DFT results

* Na3CeY2Se6 in C2/m: HSE06 calculated smallest direct gap 3.00 eV